Computed values

Calculations on the Al$_\text{Ge}$-N$_\text{O}$ associate in α-quartz germanium(IV) oxide (P3$_1$21) (charge +1, C1 symmetry, local vibrational mode: the highest of 5 found about its light atoms, mainly a stretch of O-N) with DFT (r2SCAN) (remark: its lab check passed, but had no case like this) yield an isotope shift of the harmonic wavenumber (¹⁵N in place of ¹⁴N at the defect's N) of -22.2 cm-1 and an isotope shift of the harmonic wavenumber (¹⁸O in place of ¹⁶O at an O 1.34 Å from the defect's N) of -27.0 cm-1.